Computed values

| formula | space group | system | theory | work function [eV] |
|---|---|---|---|---|
| Y2Zn15Ga2 intermetallic | #166 | (10-10) surface plane | r²SCAN | 4.3 |
| Cu5Sn intermetallic | #12 | (11-2) surface plane | r²SCAN | 4.7 |
| tin iridium selenide (SnIrSe) | #14 | (001) surface plane | r²SCAN | 4.8 |
| osmium silicide (Os3Si7) | #229 | (411) surface plane | r²SCAN | 4.4 |
| Ca3Pd2Ga2 intermetallic | #57 | (100) surface plane | GGA-PBEsol | 2.9 |
| terbium aluminum germanide (TbAl2Ge2) | #164 | (10-13) surface plane | r2SCAN+rVV10 | 4.2 |
| V5Ru2Os | I4/mmm | (102) surface | r2SCAN+rVV10 | 3.9 |
| TiWRe intermetallic | #63 | (131) surface plane | r²SCAN | 4.8 |